| compound | system | functional | remark | result |
|---|---|---|---|---|
| α-cristobalite SiO2(101) with 4.9 single silanols per nm² | band of the C-C stretch of CH bonded to two C and Hf (the higher in wavenumber of 2 such; 4 modes per cell) at the reacting site after the step O-H* + HfCp2Me2 → O-Hf(C5H5)2Me* + CH4, 1.6 nm² cell | r2SCAN+rVV10 | the product may have lower forms | average bond length for the stretching mode 1.415 Å; interatomic force constant along the bond axis, from the Cartesian Hessian 29.3 eV/Å² |
| wurtzite aluminium nitride | complex formed by Si at the Al position and the Al vacancy, charge +1, spin 3/2, about C1 symmetry, nucleus: N with 3 Al at 1.87 to 1.89 Å, 3.52 Å from the atom with the most spin, mean of 2 alike | PBEsol on HSE06 geometries | the ground state is unsure | ¹⁴N Fermi contact hyperfine constant 6.62 MHz; ¹⁴N anisotropic hyperfine constant b (A∥ = a + 2b) 10.4 MHz; ¹⁴N NQCC 4.54 MHz; spin-up minus spin-down electron count in the atom's Voronoi cell 0.700 electrons |
| ZrO₂ in the tetragonal P42/nmc phase with 6.25% lanthanum and 6.25% niobium substitution on the cation sublattice | εxx = εyy = -2% referred to the polar phase's (001) plane, this phase's own lowest-energy orientation, one SQS realization, Zr₂₈La₂Nb₂O₆₄ | LDA | the same calculation in r2SCAN+rVV10 missed its lab check | energy difference from the polar Pca2_1 film, E − E_film(Pca2_1) -29.0 meV per formula unit |
| H2O2 adsorbed on Rh(111) precovered with 11.9 O per nm² | 1.01 nm² cell | r2SCAN+rVV10//rev-vdW-DF2 | the same calculation in rev-vdW-DF2 missed its lab check on clean surfaces; the slab's lower magnetic state isn't used | energy of adsorption (negative = exothermic) -0.90 eV |
| Al- and H-doped o-ZrO₂ (Pca2₁), Al on 3.12% of cation sites and H on 1.56% of anion sites | σ = 0, single SQS configuration, Zr₃₁AlO₆₃H | r2SCAN+rVV10 | not checked against measurements | lattice parameter a 5.268 Å; b-axis lattice constant 5.047 Å; c lattice parameter 5.064 Å |
| a free-standing (101) film of 6 cation layers cut from tetragonal (P42/nmc) ZrO2 | indexed on a 3.6 × 3.6 × 5.2 Å cell, bare, doped with 1 Ca for Zr and 1 O vacancy per 45 Å² cell, dopants in the second cation layer | LDA on r2SCAN+rVV10 geometries | not checked against measurements | incorporation energy per Ca dopant from rocksalt CaO, with monoclinic ZrO₂ as by-product -0.580 eV per Ca; change in vacuum-level discontinuity on dopant incorporation (surface near the dopants minus remote surface) -0.80 eV |
| a-Ga-Zn-O (cation ratio Ga:Zn = 5:1) | Ga atom (bonded to 4 O; 3.69 Å from the defect) at interstitial H (charge +1; as a hydroxyl; nearest metals Ga at 2.4 Å, Ga at 2.5 Å, Ga at 2.9 Å, Ga at 3.1 Å and Zn at 3.3 Å) | LAK on r2SCAN geometries | such values missed their lab check; a learned potential made the glass | ⁷¹Ga quadrupole coupling constant (C_Q) -19.1 MHz |
| a-In-Ga-O (cation ratio In:Ga = 1:1) | Ga atom (bonded to 4 O at 1.81 to 1.88 Å) (the lower in coupling of 2 such), quenched, defect-free, sample ID 7 | HSE06 on r2SCAN geometries | such values missed their lab check; a learned potential made the glass | ⁷¹Ga quadrupole coupling constant (C_Q) 16.1 MHz |
| Mo(110) with 0.5 ML O in threefold hollows, (2×1) | one impact of a neutral 50 eV Ar atom, incident at 30° from the normal, on a line that passes 0.18 Å from Mo at the top and 1.82 Å from O 1.1 Å above the top, slab at 0 K, depths below the host's highest atom, negative above it | r2SCAN molecular dynamics | one trajectory, not a mean | projectile nearest-neighbour distance after 24.7 fs 1.36 Å; projectile nearest-neighbour distance after 35.4 fs 2.26 Å; projectile nearest-neighbour distance after 45.3 fs 2.84 Å; projectile nearest-neighbour distance after 54 fs 3.26 Å; projectile nearest-neighbour distance after 62.6 fs 3.68 Å; projectile nearest-neighbour distance after 71.2 fs 3.95 Å |
| an extra C atom in amorphous Ti42C17N41 | mean over cells, no tunneling | RPBE + harmonic transition-state theory on rescaled r2SCAN geometries and vibrations | not checked against measurements; the glass itself settled at a site, which makes this unsure; a most stable site has a host atom moved to another place, and a lower one may have been missed; an unconverged hop may be higher; the glass itself settled at a saddle, which makes this unsure; one hop may have a higher saddle; exchange with the host's own atoms wasn't searched, and may be easier; for H in metallic glasses such barriers are mostly above the measured ones; a learned potential made the glass; may be off by several orders of magnitude | decimal logarithm of diffusivity D in m²·s⁻¹ at T = 25 °C -56.0; decimal logarithm of diffusivity D in m²·s⁻¹ at T = 100 °C -46.1; decimal logarithm of diffusivity D in m²·s⁻¹ at T = 400 °C -28.6 |
| the gas-phase dissociative electron attachment e⁻ + CoCp(PMe3) → CoCp⁻ + PMe3 | - | B2GP-PLYP-D3(BJ)//ωB97X-D3(BJ) | not checked against measurements; a structure keeps a stray imaginary mode | thermochemical threshold Eth(0 K) 1.37 eV |
| elementary step CH₂C(C)CC* → CHC(C)CC* + H* at the Al/Ru-terminated (110) surface of RuAl | - | harmonic transition-state theory on optB88-vdW//rev-vdW-DF2 | the same calculation in rev-vdW-DF2 missed its lab check on barriers | log₁₀ of the forward rate constant kf (s⁻¹) at 200 °C 2.2; log₁₀ of the forward rate constant kf (s⁻¹) at 300 °C 4.0; log₁₀ of the forward rate constant kf (s⁻¹) at 400 °C 5.4; log10(k_rev/s⁻¹) at 300 °C, per site at unit coverages 9.3 |